Calculated properties

HfMoSe2Te2 (P-3m1) (fixed HfZrSe2Te2 cell) was studied in optB88-vdW, where its N(E) within ~0.2 eV of E_F equals 0.420 states/eV per atom.
Within DFT (PBEsol), Sn4CGe3 (Amm2) is found to have a N(E) within ~0.2 eV of E_F of 0.260 states/eV per atom.
VZn5 (P2/m) (fixed ZrZn5 cell) was studied in DFT-LDA, where its N(E) within ~0.2 eV of E_F equals 0.461 states/eV per atom.
Within TM, Cd4SnSe5 (I4/mmm) (fixed Cd4SnS5 cell) is found to have a N(E) within ~0.2 eV of E_F of 0.165 states/eV per atom.
Mg4AuCu (I422) was studied in DFT (PBEsol), where its N(E) within ~0.2 eV of E_F equals 0.362 states/eV per atom.
Within r2SCAN+rVV10, BaPt2B2C (I4/mmm) is found to have a N(E) within ~0.2 eV of E_F of 0.146 states/eV per atom.
Within AM05, Sc2HfN (Immm) is found to have a N(E) within ~0.2 eV of E_F of 0.817 states/eV per atom and a mean Fermi velocity ⟨v_F⟩ of 2.809 10⁵ m/s.
PtPd2 (P-3m1) was studied in r2SCAN+rVV10, where its N(E) within ~0.2 eV of E_F equals 1.875 states/eV per atom and its mean Fermi velocity ⟨v_F⟩ equals 3.088 10⁵ m/s.
Within r2SCAN meta-GGA, WNbCN (Pmma) is found to have a N(E) within ~0.2 eV of E_F of 0.200 states/eV per atom.
Hf2Nb3Pt (R-3m) was studied in DFT (PBEsol), where its N(E) within ~0.2 eV of E_F equals 0.733 states/eV per atom, its shear modulus (VRH average) equals 69.18 GPa, its polycrystalline Young's modulus (Hill) equals 183.7 GPa, its elastic constant C11 equals 261.2 GPa, its elastic constant C12 equals 120.2 GPa and its elastic constant C13 equals 136.0 GPa.
Si2S3 (R-3m) was studied in DFT-LDA, where its N(E) within ~0.2 eV of E_F equals 0.208 states/eV per atom.
Within DFT (PBEsol), VPd2Au (P4/mmm) (on the lattice of VPd2Cu) is found to have a N(E) within ~0.2 eV of E_F of 0.817 states/eV per atom and a mean Fermi velocity ⟨v_F⟩ of 3.886 10⁵ m/s.
MoRu4Co (R3) (under biaxial strain of +0.8% in the (0001) plane) was studied in r2SCAN+rVV10, where its N(E) within ~0.2 eV of E_F equals 1.155 states/eV per atom, its ΔE vs. the undeformed cell equals 3.101 meV per atom and its mean in-plane normal stress in the tension-positive convention equals 4.641 GPa.
MnFe2Pt (R-3m) was studied in HSE06 hybrid DFT (remark: not the ground state), where its N(E) within ~0.2 eV of E_F equals 0.475 states/eV per atom, its spin polarization near the Fermi level equals -45.89 % and its maximum atom-resolved spin moment equals 4.060 Bohr magnetons.
Within r2SCAN meta-GGA, YAg2Si2 (I4/mmm) is found to have a N(E) within ~0.2 eV of E_F of 0.195 states/eV per atom.
Ba2LaZrO6 (C2/m) was studied in v2-sregTM, where its N(E) within ~0.2 eV of E_F equals 1.102 states/eV per atom.
Within SCAN, V2SiMoC4 (P3m1) (under biaxial strain of -1.5% in the (0001) plane) is found to have a N(E) within ~0.2 eV of E_F of 0.433 states/eV per atom, a ΔE vs. the undeformed cell of 5.727 meV per atom and a mean in-plane normal stress in the tension-positive convention of -5.513 GPa.
MoCo (P4/mmm) (on the lattice of MoIr) was studied in r2SCAN+SOC, where its N(E) within ~0.2 eV of E_F equals 1.026 states/eV per atom, its maximum atom-resolved spin moment equals 1.763 Bohr magnetons and its magnitude of the largest atomic orbital magnetic moment equals 0.102 Bohr magnetons.
Ca2PtGaO6 (R-3) was studied in rSCAN, where its N(E) within ~0.2 eV of E_F equals 0.518 states/eV per atom.
Within DFT-LDA, GdIr3Pt2 (P6/mmm) is found to have a N(E) within ~0.2 eV of E_F of 0.823 states/eV per atom, a spin polarization near the Fermi level of -0.61 % and a maximum atom-resolved spin moment of 6.894 Bohr magnetons.
Within HSE06 hybrid DFT, LaCa4Mg (P4/mmm) (remark: doubtful) is found to have a N(E) within ~0.2 eV of E_F of 1.100 states/eV per atom.
InAsSnS (R3m) (fixed InSbSnS cell) was studied in DFT (PBEsol), where its N(E) within ~0.2 eV of E_F equals 0.185 states/eV per atom and its mean Fermi velocity ⟨v_F⟩ equals 4.803 10⁵ m/s.
TiHfNbC3 (Imm2) was studied in HSE12s, where its N(E) within ~0.2 eV of E_F equals 0.208 states/eV per atom.
Within WC, LiCu3 (Pm-3m) is found to have a N(E) within ~0.2 eV of E_F of 0.346 states/eV per atom.
Within DFT (PBEsol), La2InSi (P4/mmm) is found to have a N(E) within ~0.2 eV of E_F of 0.650 states/eV per atom, a mean Fermi velocity ⟨v_F⟩ of 3.972 10⁵ m/s, a shear modulus (VRH average) of 30.67 GPa, a polycrystalline Young's modulus (Hill) of 78.98 GPa, an elastic constant C11 of 98.08 GPa and an elastic constant C12 of 52.41 GPa.
Ge7C3 (Imm2) was studied in DFT (PBEsol), where its N(E) within ~0.2 eV of E_F equals 0.145 states/eV per atom, its shear modulus (VRH average) equals 67.68 GPa, its polycrystalline Young's modulus (Hill) equals 169.1 GPa, its Poisson's ratio from the Hill-averaged bulk and shear moduli equals 0.249, its empirically predicted hardness H_V equals 10.22 GPa and its polycrystalline longitudinal sound velocity equals 5.942 km s⁻¹.
Within r2SCAN meta-GGA, α-zirconium (P6_3/mmc) (sheared by +1.5% between the [11-20] and [0001] axes) is found to have a N(E) within ~0.2 eV of E_F of 0.893 states/eV per atom, a mean Fermi velocity ⟨v_F⟩ of 3.385 10⁵ m/s, an intraband plasma frequency ω_p (isotropic average) of 4.036 eV, a product of resistivity and electron mean free path, averaged over directions of 14.46 10⁻¹⁶ Ω m², a ΔE vs. the undeformed cell of 0.483 meV per atom and a shear stress τ of 0.454 GPa.
Within HSE06 hybrid DFT, HfTaSi2CGe3 (Cm) is found to have a N(E) within ~0.2 eV of E_F of 0.305 states/eV per atom.
Within TPSS, CsCl-type TiCu (fixed TiRu cell) is found to have a N(E) within ~0.2 eV of E_F of 0.732 states/eV per atom, a mean Fermi velocity ⟨v_F⟩ of 3.225 10⁵ m/s, a spin polarization near the Fermi level of -5.96 % and a maximum atom-resolved spin moment of 0.610 Bohr magnetons.
Within r2SCAN+SOC, SrSb3 (C2/m) is found to have a N(E) within ~0.2 eV of E_F of 0.065 states/eV per atom.
Within TM, AgCu2SiS4 (I-42m) is found to have a N(E) within ~0.2 eV of E_F of 0.771 states/eV per atom.
Within DFT (PBEsol), ordered Hf0.5Zr0.5TaSi (Cm) is found to have a N(E) within ~0.2 eV of E_F of 0.541 states/eV per atom, a shear modulus (VRH average) of 121.1 GPa, a polycrystalline Young's modulus (Hill) of 296.9 GPa, an intraband plasma frequency ω_p (isotropic average) of 3.968 eV, a product of resistivity and electron mean free path, averaged over directions of 13.91 10⁻¹⁶ Ω m² and a Poisson's ratio from the Hill-averaged bulk and shear moduli of 0.226.